Calculated properties

According to r²SCAN, orthorhombic AuCu$_2$Ag [Pmmm, no. 47] has an enthalpy of formation of 0.02 eV per atom.

According to PBEsol, Rb5H4Cl [Immm] has a bulk elastic modulus of 13 GPa.

At the r²SCAN level, monoclinic MgGeP$_2$O$_8$ [C2/m, no. 12] shows a lattice parameter a of 7.676 angstrom, a cell length b of 5.141 angstrom, a c-axis length of 6.362 angstrom, a density of 3.795 g cm⁻³, an average nearest-neighbor distance of 1.591 angstrom and a conventional unit cell angle β of 91.11 degrees.

According to PBEsol+D3, hexagonal Mg$_4$Te$_3$Se [P6$_3$mc, no. 186] has a computed band gap of 2.36 eV.

At the r²SCAN level, trigonal BaYCu$_2$Ge$_2$ [P$\bar{3}$m1, no. 164] shows an atomic volume of 22.2 Å³ per atom.

According to PET-MAD-S 1.6 (machine-learned potential), tetragonal BaAuIn$_3$ [I4mm, no. 107] (-2% (110) biaxial strain) has an atomic volume of 27.3 Å³ per atom.

According to rVV10, monoclinic Tl$_3$SeCl [C2/m, no. 12] has a lowest zone-center optical phonon frequency (negative if imaginary) of 18.50 cm^-1.

According to PET-OMat-S (machine-learned potential), tetragonal ScTiPt$_2$ [P4/mmm, no. 123] has an enthalpy of formation of -1.01 eV per atom.

Measurements on unstrained HfO2 (monoclinic, P21/c) find a band gap of 5.7 eV. At the PBE0 level, monoclinic hafnium oxide [P2$_1$/c, no. 14] (-1.2% uniaxial strain parallel to [100]) shows a computed band gap of 6.45 eV.

According to PBEsol, VRuCoSi3 [R3m] has a stiffness matrix element C33 of 302.8 GPa, a stiffness matrix element C44 of 70.02 GPa, an isotropic Poisson ratio (VRH) of 0.376, a longitudinal sound velocity v$_l$ (polycrystalline) of 6.626 km s⁻¹, a transverse elastic wave velocity in the polycrystal of 2.952 km s⁻¹ and an elastic-constant Debye temperature T$_D$ of 412.9 K.

At the PBEsol level, monoclinic CaSiGeO$_5$ [C2/c, no. 15] shows an average electron effective mass of 0.46 mₑ.

At the r²SCAN level, Ge5S3Se2 [R-3m] shows a G$_{VRH}$ of 49.06 GPa, an E$_{VRH}$ of 117.8 GPa, a stiffness matrix element C11 of 125.2 GPa, a stiffness matrix element C12 of 30.08 GPa, a stiffness matrix element C13 of 41.87 GPa and a stiffness matrix element C33 of 112.4 GPa.

According to HSE06, BaCaF4 [I41/amd] (on the lattice of SrCaF4) has a computed band gap of 9.13 eV.

At the HSE06 level, cubic OsPdP [F$\bar{4}$3m, no. 216] (lattice fixed to that of OsPdAs) shows a lowest zone-center optical phonon frequency (negative if imaginary) of 185.9 cm^-1.

According to MACE-MPA-0 (machine-learned potential), KLu2NbO6 [R3] has an atomic volume of 14.4 Å³ per atom.

According to SOGGA, trigonal Hg$_2$Zn$_4$SeTe$_5$ [P3m1, no. 156] has a computed band gap of 0.00 eV.